| Crystal | Symmetry | System | Theory | Valence band maximum below the vacuum level [eV] |
|---|---|---|---|---|
| GaAlN2 | P3m1 | (11-20) surface, 6.3 Å film | LDA | 6.14 |